InSbGeTe4 in R3m ((0001) biaxial strain, ε = +2%) was studied in r²SCAN+rVV10, where its strain normal to the (0001) plane equals -2.228 %.
Within SevenNet-l3i5 (machine-learned potential), tungsten zirconium titanium nitride (WZr2TiN4) in Pmm2 is found to have an energy of formation of -1.24 eV/atom.
CuAu-ordered GaAlN2 in P-4m2 (at 12 GPa) was studied in PBEsol, where its change in volume equals -5.340 %.
Within vdW-DF, barium lanthanum zinc germanide (BaLaZn2Ge2) in P-3m1 (with the lattice vectors of BaLaZn2Si2) is found to have a density of states within about 0.2 eV of the Fermi level of 0.498 states/eV per atom.
Within PBEsol, InB4N5 in Imm2 (under 3 GPa pressure) (remark: without LO-TO splitting) is found to have a top optical phonon of 1124 cm-1.
Within r2SCAN, Pt2AgGa in P4/mmm is found to have a volume of 15.4 Å³/atom.
Al4S4IClBr2 in P1 was studied in HSE06+D3, where its density equals 2.688 g/cm³, its mean distance to the nearest neighbour equals 2.256 Å, its lattice constant a equals 7.442 Å, its lattice constant b equals 7.390 Å, its lattice constant c equals 7.847 Å and its mean distance from Cl to its nearest neighbour equals 2.085 Å.
Within rev-vdW-DF2, magnesium zinc nitride (Mg2ZnN2) in I4/mmm (remark: doubtful: it includes the strain energy of another functional's geometry) is found to have an energy of formation of -0.59 eV/atom.
the Ba-Au-Sn compound Ba2Au2Sn in Immm (biaxially strained by +3% in the (100) plane, cell otherwise fixed) was studied in MACE-MPA-0 (machine-learned potential), where its lowest optical phonon at the zone centre (negative if imaginary) equals 40.64 cm⁻¹.
Within PET-OMAD-S+D3(BJ) (machine-learned potential), MgIn2SnO6 in R3 (+0.5% uniaxial strain along [1-100]) is found to have an energy relative to the unstrained cell of 0.179 meV/atom and a uniaxial stress, positive in tension of 0.992 GPa.
Within PET-MAD-S 1.6 (machine-learned potential), HfSi2C3 in Pmm2 is found to have an energy of formation of -0.19 eV/atom.
Within LDA, BeTe (beryllium telluride) in P4_2/mnm (under 4 GPa pressure) is found to have a calculated band gap of 1.53 eV. Experiment gives BeTe (zinc blende, F-43m) at ambient pressure a band gap of 2.8 eV (300 K, indirect, optical reflection).
ScHf4Cu in P4/mmm was studied in MS0, where its calculated band gap equals 0.00 eV.
Within PBEsol, the Ta-Mo-Ni compound Ta2MoNi in P4/mmm is found to have an elastic constant C13 of 153.6 GPa, an elastic constant C33 of 357.1 GPa, an elastic constant C44 of 59.91 GPa, a Poisson's ratio (Hill average) of 0.356, a longitudinal speed of sound in a polycrystal of 4.838 km/s and a transverse speed of sound in a polycrystal of 2.288 km/s.
the Nb-Ni-Mo compound Nb3NiMo4 in P4/mmm was studied in HSEsol, where its volume equals 15.3 Å³/atom.
Within HSE06, 2H-AuAlO2 is found to have an energy of formation of -1.93 eV/atom.